Simulation summary

DFT (r2SCAN) run on In6ScLa5 in #71 finished: real part of the dielectric function at 633 nm = -2.5, imaginary part of the dielectric function at 633 nm = 23
DFT (r2SCAN) run on GaHfAu2 in #139 finished: real part of the dielectric function at 633 nm = -5.3, imaginary part of the dielectric function at 633 nm = 21
DFT (r2SCAN) run on Sn2Rh3Y in #183 finished: real part of the dielectric function at 633 nm = -4.5, imaginary part of the dielectric function at 633 nm = 14
DFT (r2SCAN) run on BiSn2In9 in #123 finished: real part of the dielectric function at 633 nm = -33, imaginary part of the dielectric function at 633 nm = 23
r²SCAN+rVV10 run on Y4Te3S in Cmmm finished: real part of the dielectric function at 633 nm = -1.6, imaginary part of the dielectric function at 633 nm = 8.5
DFT (r2SCAN) run on Ti3Al in Pm-3n finished: real part of the dielectric function at 633 nm = -8.5, imaginary part of the dielectric function at 633 nm = 22
r²SCAN+rVV10 run on Ir2CsSb2 in #139 finished: real part of the dielectric function at 633 nm = 9.5, imaginary part of the dielectric function at 633 nm = 13
DFT (r2SCAN) run on Mo3NiRh4 in I4/mmm finished: real part of the dielectric function at 633 nm = -3.8, imaginary part of the dielectric function at 633 nm = 44
DFT (r2SCAN) run on RhNi2CoSc4 in #166 finished: real part of the dielectric function at 633 nm = -1.4, imaginary part of the dielectric function at 633 nm = 10
DFT (r2SCAN) run on InCu2RuY4 in #166 finished: real part of the dielectric function at 633 nm = 1.2, imaginary part of the dielectric function at 633 nm = 14
r²SCAN+rVV10 run on AuLa4Br5 in #12 finished: real part of the dielectric function at 633 nm = 0.87, imaginary part of the dielectric function at 633 nm = 4.6
DFT (r2SCAN) run on Ag4Mg5 in #139 finished: real part of the dielectric function at 633 nm = -11, imaginary part of the dielectric function at 633 nm = 18